Calculated properties

* MnFeNi<sub>2</sub> (space group Pmmm), +2.4% biaxial strain in the (001) plane: MEAM (force field) (remark: not the ground state) mean atomic volume 11.9 A^3/atom
* Bi<sub>4</sub>O<sub>4</sub>Cl<sub>3</sub>Br (space group Amm2), +3% biaxial strain in the (001) plane, other dimensions held: vdW-DF2 electron effective mass m* 0.39 m0
* Pd4GeSi (space group Pmmn): DFT (PBEsol) theoretical bandgap energy 0.00 eV
* BiAsSTe<sub>2</sub> (space group R3m): DFT-LDA G<sub>VRH</sub> 25.52 GPa, E<sub>VRH</sub> 63.37 GPa, elastic stiffness coefficient c<sub>11</sub> 100.2 GPa, elastic stiffness coefficient c<sub>12</sub> 24.57 GPa, elastic stiffness coefficient c<sub>13</sub> 25.89 GPa, elastic stiffness coefficient c<sub>33</sub> 43.27 GPa
* Sc<sub>2</sub>TaBiO<sub>8</sub> (space group I-4): PBE0 theoretical lowest direct band-gap energy E<sub>dir</sub> 3.906 eV
* WTe<sub>2</sub> (tungsten ditelluride), sheet, +0.8% uniaxial strain in its plane, at right angles to a shortest lattice vector: PW91 electron affinity (EA) 3.77 eV
* Ti<sub>2</sub>CoSi (space group F-43m), -1% biaxial strain in the (001) plane: MACE-MPA-0 (machine-learned potential) mean atomic volume 13.4 A^3/atom
* Sn (tin) (space group P6<sub>3</sub>/mmc): DFT (PBEsol) elastic stiffness coefficient c<sub>44</sub> 19.12 GPa, Poisson's ratio ν<sub>H</sub> in the Hill approximation 0.276, empirical Vickers hardness estimate 3.359 GPa, longitudinal sound velocity v<sub>l</sub> (polycrystalline) 3.566 km s⁻¹, aggregate shear-wave velocity V<sub>S</sub> 1.983 km s⁻¹, Debye temperature (elastic) 201.3 K; vs experiment: Sn (I41/amd): Poisson's ratio 0.33 (293 K, annealed), longitudinal speed of sound 3380 m/s (293 K), transverse speed of sound 1670 m/s, or 1.67 km/s (298 K, rolled); Sn (body-centred tetragonal, I41/amd): Knoop hardness 7 kgf/mm², or 0.069 GPa; Sn (metallic, I41/amd): Debye temperature 200 K
* TiZr<sub>2</sub>O<sub>6</sub> (space group Immm): revPBE (remark: doubtful: it includes the strain energy of another functional's geometry) E<sub>form</sub> -3.01 eV/atom
* rutile (titanium dioxide): GW (G0W0 from PBE) theoretical lowest direct band-gap energy E<sub>dir</sub> 3.169 eV; vs experiment: smallest direct gap 3.2 eV (rutile)
* Cd<sub>2</sub>HgS<sub>2</sub>Se (space group P3m1), +1.6% biaxial strain in the (0001) plane, other dimensions held: HSE06 hybrid DFT theoretical bandgap energy 0.82 eV
* LuLaSn<sub>6</sub> (space group P4/mmm): SevenNet-0 (machine-learned potential) (remark: without LO-TO splitting) highest-frequency Γ mode without LO–TO splitting 85 cm-1
* MnRuPt<sub>3</sub>Ni<sub>3</sub> (space group P4mm): DFT (PBE) cell parameter a 3.836 Å, length of lattice vector c 7.347 Å, calculated density 14.09 g/cm^3, average nearest-neighbor distance 2.590 Å, shortest Ru nearest-neighbour distance 2.596 Å, longest Ru bond length in the first coordination shell 2.805 Å
* Al<sub>3</sub>GaN<sub>4</sub> (space group P3m1), +4.5% shear strain between [1-100] and [0001]: DFT (PBE) hole eff. mass (directional harmonic avg.) 0.758 m0, E<sub>strain</sub> 7.156 meV atom⁻¹, tangential stress 4.663 GPa
* WMoN2 (space group Imm2), +1.6% biaxial strain in the (010) plane, other dimensions held: r2SCAN meta-GGA theoretical bandgap energy 0.00 eV
* Ge<sub>11</sub>Si (space group Cm): RPBE (remark: doubtful: it includes the strain energy of another functional's geometry) E<sub>form</sub> 0.01 eV/atom